Simulation summary

1. cubic barium metastannate, ε_[111] = -1%, uniaxial: CHGNet 0.3.0 (machine-learned potential) minimum optical phonon frequency ω_min at the Γ point (imaginary modes negative) 74.39 1/cm
2. W3CrCN3 (P3m1, #156): PET-OMat-S (machine-learned potential) minimum optical phonon frequency ω_min at the Γ point (imaginary modes negative) 70.26 1/cm
3. Sn2CaSrO6 (P4/mmm, #123): PBE minimum optical phonon frequency ω_min at the Γ point (imaginary modes negative) -202.7 1/cm
4. lithium magnesium germanate (C2/m, #12): SevenNet-l3i5 (machine-learned potential) minimum optical phonon frequency ω_min at the Γ point (imaginary modes negative) 190.9 1/cm
5. Ti2SiCN2 (P3m1): PET-OMat-S (machine-learned potential) minimum optical phonon frequency ω_min at the Γ point (imaginary modes negative) 86.92 1/cm
6. AlBN2 (P3m1), at 4 GPa: LDA minimum optical phonon frequency ω_min at the Γ point (imaginary modes negative) 305.7 1/cm, mean clamped-ion dielectric constant 4.825
7. CdAg2Sn (F-43m): PET-OMat-S (machine-learned potential) minimum optical phonon frequency ω_min at the Γ point (imaginary modes negative) 58.82 1/cm
8. lead zirconium oxide (Amm2, #38): MACE-MPA-0 (machine-learned potential) minimum optical phonon frequency ω_min at the Γ point (imaginary modes negative) -70.30 1/cm
9. gallium antimonate (P3121, #152): MACE-MPA-0 (machine-learned potential) minimum optical phonon frequency ω_min at the Γ point (imaginary modes negative) 25.73 1/cm
10. aluminium hydride (R-3c, #167), ε_[0001] = +2%, uniaxial: PET-OMAD-S (machine-learned potential) minimum optical phonon frequency ω_min at the Γ point (imaginary modes negative) 264.3 1/cm
11. Al2PAs (P3m1, #156), uniaxial strain ∥ [11-20]: +1.5%, transverse dimensions constant: LDA minimum optical phonon frequency ω_min at the Γ point (imaginary modes negative) 49.41 1/cm, mean clamped-ion dielectric constant 8.915, directionally averaged long-wavelength refractive index 2.986
12. alpha-titanium (P63/mmc, #194), ε_[0001] = +0.75%, uniaxial: EAM (force field) minimum optical phonon frequency ω_min at the Γ point (imaginary modes negative) 144.4 1/cm
13. AsGa2AlN4 (P-42m): SevenNet-l3i5 (machine-learned potential) minimum optical phonon frequency ω_min at the Γ point (imaginary modes negative) 125.1 1/cm
14. wurtzite mercury(II) sulfide (P63mc, #186), at the lattice parameters of CdS: CHGNet 0.3.0+D3(BJ) (machine-learned potential) minimum optical phonon frequency ω_min at the Γ point (imaginary modes negative) 24.01 1/cm
15. Si3C (R3m, #160), ε_[0001] = -2%, uniaxial: PBEsol minimum optical phonon frequency ω_min at the Γ point (imaginary modes negative) 133.7 1/cm
16. Ba2CaMoO6 (I4/m): LDA minimum optical phonon frequency ω_min at the Γ point (imaginary modes negative) 51.39 1/cm, mean clamped-ion dielectric constant 4.935, directionally averaged long-wavelength refractive index 2.221, linear birefringence (e-ray index minus o-ray index) 0.014
17. Al4NP2Sb (P-4m2, #115): PET-OMAD-S (machine-learned potential) minimum optical phonon frequency ω_min at the Γ point (imaginary modes negative) 67.20 1/cm
18. strontium sulphite (P21/m, #11): PBEsol minimum optical phonon frequency ω_min at the Γ point (imaginary modes negative) 95.81 1/cm
19. PdRuFe2 (Pmmm, #47): PET-OMat-S (machine-learned potential) minimum optical phonon frequency ω_min at the Γ point (imaginary modes negative) 104.5 1/cm
20. Ti2Ni (Fm-3m, #225): MACE-MPA-0 (machine-learned potential) minimum optical phonon frequency ω_min at the Γ point (imaginary modes negative) 173.0 1/cm
21. CuAu-ordered Ga2SbAs (P-4m2, #115), +1.12% [110]/[001] shear strain: PBE minimum optical phonon frequency ω_min at the Γ point (imaginary modes negative) 59.88 1/cm
22. Al3Cu (P4/mmm, #123): PBE minimum optical phonon frequency ω_min at the Γ point (imaginary modes negative) 90.30 1/cm
23. CdZnO2 (R3m), at 4 GPa: PET-OMat-S (machine-learned potential) minimum optical phonon frequency ω_min at the Γ point (imaginary modes negative) 58.72 1/cm
24. PbSnSSe (P4/mmm), +1% uniaxial strain along [110]: LDA minimum optical phonon frequency ω_min at the Γ point (imaginary modes negative) -95.24 1/cm